Computed values

Within HSE06, Cu₃GaMg₄ (P4/mmm) is found to have a calculated band gap of 0.00 eV.
ordered Ge₀.₅Si₀.₅O₂ (Cmmm) was studied in mBJ, where its calculated band gap equals 4.95 eV.
Within HSE06, AlMo₃W₂ (P4/mmm) is found to have a calculated band gap of 0.00 eV.
full-Heusler AlFe₂Nb (ε_biax = +2% in the (110) plane) was studied in LC-ωPBE, where its calculated band gap equals 5.35 eV.
Within HSEsol, S₂SnSr (Cm) (with the lattice vectors of SrSnSe₂) is found to have a calculated band gap of 1.32 eV.
Within r2SCAN+SOC, Ag₂Al₆Cu (P3̄m1) is found to have a calculated band gap of 0.00 eV.
Ga6P3As2Sb (P-4m2) was studied in HISS, where its calculated band gap equals 1.70 eV.
Within HISS, Au₄BaLaPd₆ (Immm) is found to have a calculated band gap of 0.00 eV.